1. cesium tetrachloromercurate [No. 4]: DFT (PBEsol) average distance from the Cl site to its first coordination shell 2.498 Å